Computed values

HSE06 run on Cu6Zn3As4S12 (R3), (11-20) surface, ending in CuS over CuS and S, from the bulk band edges finished: valence band maximum below the vacuum level = 5.62 eV
HSE06 run on marcasite-type ruthenium diarsenide(110), outermost layer As, subsurface As and 2 Ru, from the bulk band edges finished: valence band maximum below the vacuum level = 5.67 eV
r²SCAN run on ZrRh (Pnma), dilute Si solute (remark: it replaces Rh) finished: heat of solution ΔH_sol at the solubility limit = 1.09 eV, volume change of the host lattice = 0.7 Å³ per solute atom
HSE06 run on W3Se4S2 (P-6m2), substitutional F on the S site (F_S) (remark: The perfect crystal gains by a distortion that a defect or a carrier set off in another calculation, so it is probably unstable at 0 K, and these numbers are for the undistorted form) finished: (+/0) charge transition level above the VBM = 0.25 eV, (+/0) charge transition level below the CBM = 0.83 eV